Simulation summary

Task: estimate the r²SCAN result for the (1 0 0) surface plane of Li-Pt-Al compound Li2Pt5Al in Immm, #71.
Answer: specific surface energy 1.7 J/m2

Q: What does r²SCAN give for the Ti2MnC2H(0 0 1) surface in P4/nmm, #129?
A: The specific surface energy is 1.3 J/m2.

Task: estimate the r²SCAN result for the (10-13) surface of YMgCu4 in P63mc.
Answer: specific surface energy 1.5 J/m2

Q: What does PBEsol give for the (0001) surface plane of Nb-V-Mn compound Nb4V3Mn11 in P-3m1, #164?
A: The specific surface energy is 3.1 J/m2.

Q: What does r²SCAN give for the (001) surface of Ag4TeO5 in I-4m2?
A: The specific surface energy is 0.6 J/m2.

Task: estimate the r²SCAN result for the (0 0 1) surface plane of magnesium hafnium oxide MgHf2O5 in Cmcm, #63.
Answer: specific surface energy 1.2 J/m2

Q: What does r²SCAN give for the (0 1 1) surface plane of Ce-Pt-Al compound CePtAl in Imm2, #44?
A: The specific surface energy is 1.0 J/m2.

Q: What does r2SCAN+U give for the Mn2SiO4(0 0 1) surface in I-42d, #122?
A: The specific surface energy is 1.1 J/m2.

Q: What does r²SCAN give for the GeSe2S(1 1 0) surface in Pna21, #33?
A: The specific surface energy is 0.4 J/m2.

Q: What does r²SCAN give for the (100) surface of CaMgRe2O6 in Pmc21 (remark: may be polar)?
A: The specific surface energy is 1.4 J/m2.

Task: estimate the r²SCAN result for the (103) surface of YThCrCoSi4 in Pmmn.
Answer: specific surface energy 1.5 J/m2

Task: estimate the r2SCAN+rVV10 result for the (100) surface of Sc4FePd3Sb4 in P-43m.
Answer: specific surface energy 1.4 J/m2

Q: What does r2SCAN+rVV10 give for the (11-20) surface of CdInSbTe in R3m?
A: The specific surface energy is 0.3 J/m2.

Q: What does r²SCAN give for the (10-14) surface of YScO2 in R-3m?
A: The specific surface energy is 1.0 J/m2.

Task: estimate the r²SCAN result for the Zn2SiO4-III(3 1 0) surface in Pnma, #62.
Answer: specific surface energy 0.9 J/m2

Task: estimate the r²SCAN result for the (1 1 0) surface plane of Ni-Rh-Al compound NiRhAl2 in P4/mmm, #123 (without spin polarization).
Answer: specific surface energy 1.8 J/m2

Task: estimate the r²SCAN result for the (11-22) surface plane of scandium zirconium oxide ScZr2O3 in P-62m, #189.
Answer: specific surface energy 1.5 J/m2

Q: What does r²SCAN give for the (110) surface of Zr3FeCo8Al4 in Pm-3m?
A: The specific surface energy is 2.2 J/m2.

Task: estimate the r2SCAN+U result for the A-site-ordered perovskite BiCu3Fe4O12(1 1 0) surface (remark: may be polar).
Answer: specific surface energy 1.2 J/m2

Q: What does r²SCAN give for the (10-10) surface plane of yttrium scandium bismuth telluride YSc2Bi2Te in P63/mmc, #194?
A: The specific surface energy is 0.6 J/m2.

Q: What does r²SCAN give for the (1 0 4) surface plane of Ni-Pd-Ag compound Ni3Pd4Ag in P4/mmm, #123?
A: The specific surface energy is 1.4 J/m2.

Q: What does r²SCAN give for the (1 0 1) surface plane of Mn-Rh-Ir-Pt compound Mn4Rh2IrPt in I4/mmm, #139?
A: The specific surface energy is 2.0 J/m2.

Q: What does r²SCAN give for the Li2Mn2GeO5(0 0 1) surface in P21, #4?
A: The specific surface energy is 0.9 J/m2.

Q: What does r2SCAN+rVV10 give for the Be2Sn2As3P(2 1 0) surface in C2, #5?
A: The specific surface energy is 1.1 J/m2.